When FePd3B4 [Pmm2] (spins 120° spiral) is calculated with DFT (LDA), the total magnetic moment per atom is 0.0 μB/atom.
When MnRhCoAl [F-43m] is calculated with HSE12s, the total magnetic moment per atom is 1.5 μB/atom.
When RbPrS₂ [R3̄m, no. 166] is calculated with PBEsol+U+SOC, the total magnetic moment per atom is 0.5 μB/atom.
When TiFe₆Ge₄Si₂ [P6/mmm, no. 191] is calculated with DFT (r2SCAN), the total magnetic moment per atom is 0.0 μB/atom.
We ran LMBJ on Cu₂MnHfS₄ [I4̄2m, no. 121] and found that its total magnetic moment per atom is 0.0 μB/atom.
We ran DFT (PBEsol) on CaCrO₃ [Pm3̄m, no. 221] (remark: not the ground state) and found that its total magnetic moment per atom is 0.3 μB/atom.
We ran DFT (LDA) on Ca₂VO₄ [I4/mmm, no. 139] and found that its total magnetic moment per atom is 0.1 μB/atom.
When CdCo₇O₈ [P3m1, no. 156] is calculated with DFT (r2SCAN) (remark: not the ground state), the total magnetic moment per atom is 1.3 μB/atom.